zinc-blende GaN (space group F-43m), (110) surface, 4.8 Å film; LAK; calculated band gap 1.52 eV [lab value: bulk GaN (cubic, F-43m): band gap 3.3 eV]
C40 chromium disilicide (space group P6222, No. 180), (0001) surface plane, 8.4 Å thick layer; DFT-r2SCAN (remark: doubtful); mean distance to the nearest neighbour 2.384 Å; distance between the film's outermost nuclei 6.406 Å; shortest distance between two atoms 2.330 Å
orthorhombic titanium(IV) oxide (TiO2) (space group Pnma, No. 62), N(O) (2-fold site), 6.25% N doping; DFT-PBEsol; net spin moment of the cell 1 μB
monoclinic WSSe (space group Cm, No. 8), 2D sheet, thickness 1 layer; r2SCAN+D3(BJ); mean electron mass 0.31 electron masses